Within r2SCAN, CrRbO₃Cl(001) (P2₁/c, No. 14) (O-terminated, with O beneath, from the bulk band edges) is found to have an IP of 7.71 eV.
The point defect Br_O in bixbyite In₂O₃ (Ia3̄, No. 206) was studied in r2SCAN with HSE06 band edges (remark: further charges may be stable), where its (+/0) CTL below the CBM equals 0.03 eV.
A random mixed crystal of Ni₃Si₀.₂₅Sn₀.₇₅ (Pm3̄m, No. 221) was studied in r2SCAN, where its ΔE_f equals -0.19 eV per atom.
AuCsTe(012) (Pmma, No. 51) (Te-terminated, with Cs beneath, from the bulk band edges) was studied in HSE06, where its electron affinity χ equals 2.93 eV.
Within r2SCAN with HSE06 band edges, the point defect Ga_Cu in Ga₂CuAgO₄ (P6̄m2, No. 187) (remark: further charges may be stable) is found to have an unpaired electron count at charge +2 of 0.00, an unpaired electron count at charge +1 of 1 and an unpaired electron count at charge 0 of 0.00.
O on N's site next to Zr on Al's site in wurtzite AlN (P63mc) was studied in HSE06 (remark: shallow levels aren't counted), where its highest stable charge state equals 2 e and its min. stable charge state equals -2 e.
Within r2SCAN, a random alloy of ScS0.233As0.767 (Fm-3m) is found to have an average Sc–S bond length of 2.71 angstrom and an average Sc–As bond length of 2.71 angstrom.
A random mixed crystal of Sc₂S₁.₅Se₁.₅ (Fddd, No. 70) was studied in r2SCAN, where its average Sc–S bond length equals 2.60 angstrom and its average Sc–Se bond length equals 2.69 angstrom.
Within r2SCAN+U, NiS₃O₉(010) (Cc, No. 9) (terminated by half a plane of Ni, with O beneath, from the bulk band edges) is found to have an IP of 8.66 eV.
Within r2SCAN with HSE06 band edges, the point defect V_Sn in Sn₂Ba₃O₇ (I4/mmm, No. 139) is found to have a (3-/4-) CTL above the VBM of 2.23 eV and a (3-/4-) CTL below the CBM of 1.31 eV.
The (20-1) surface of Nb12O29 (C2/m) (ending in O (out of NbO) over Nb (out of NbO2), 2 O (out of NbO2), Nb (out of NbO) and 2 O) was studied in r2SCAN, where its shift of the outer O atoms toward the vacuum, relative to the slab midplane equals 0.01 angstrom.
Within r2SCAN, Na₂ZnO₄H₄(101̄) (P2₁/c, No. 14) (NaO-terminated, with H beneath, from the bulk band edges) is found to have an IP of 5.60 eV.